## PtCl(CO)₂ adspecies on the Si-terminated (011) surface of PtSi (cell axes b < a < c)
rev-vdW-DF2 results
remark: a bond is so stretched that an adsorbate may be little more than its pieces; some starts fell apart, so it may be short-lived
shortest bond between an Pt atom of the adsorbate and an Pt atom of the surface: 2.73 Å
d_min(C–Si), adsorbate C to surface Si: 1.95 Å
d_min(Cl–Si), adsorbate Cl to surface Si: 2.15 Å
longest Pt–C bond in the adsorbed species: 2.04 Å
length of the C–O bond in the adsorbed state: 1.19 Å